(10$\bar{2}$) monoclinic Ba$_2$TiO$_4$ surface by r2SCAN+rVV10 => surface energy γ 0.84 J m-2